DFT results

Compound, Space group, Case, Functional, Remark, Highest Γ-point phonon frequency [cm-1]
Sr6In2O, Fm-3m, -, HSE12s, without LO-TO splitting, 258
MgHgSeTe, "Pmm2, orthorhombic", constrained to the CdHgSeTe lattice, r²SCAN, without LO-TO splitting, 251
K2CaPbI6, Fm-3m, -, MACE-MPA-0 (machine-learned potential), without LO-TO splitting, 158
Li3MgCd4, "P-4m2, tetragonal", -, PET-OMAD-S (machine-learned potential), without LO-TO splitting, 332
ordered Hf2.5Ti1.5W3, "Pm, monoclinic", -, PET-OMat-S (machine-learned potential), without LO-TO splitting, 214
ScPt5P, P4/mmm, -, HISS, without LO-TO splitting, 361
hcp Lu, -, -, HSE06, without LO-TO splitting, 124
Y3Sc3Al2N8, "R3m, rhombohedral", -, PBEsol, without LO-TO splitting, 662
Mn3Fe9NiPt2, Cm, -, MACE-MPA-0 (machine-learned potential), without LO-TO splitting, 209
SrCuBi, P4/nmm, -, LDA, without LO-TO splitting, 151
In4AlP4Sb, Imm2, -, PBEsol, without LO-TO splitting, 385
LiIn2GaI4, "P2/m, monoclinic", -, PET-OMat-S (machine-learned potential), without LO-TO splitting, 138
Ti3Mn8Al, "P3m1, trigonal", -, MACE-MPA-0 (machine-learned potential), without LO-TO splitting, 284
Nb6V5Ni, "Immm, orthorhombic", -, PBEsol, without LO-TO splitting, 270
ZnIn2, "Fm-3m, cubic", -, HSE06, without LO-TO splitting, 134
TiTa4Co5, "P4/mmm, tetragonal", -, PET-OMat-S (machine-learned potential), without LO-TO splitting, 268